First-principles data

1. monoclinic As2InSe4Cl (space group C2/m, monoclinic): HSE calculated direct band gap 1.734 eV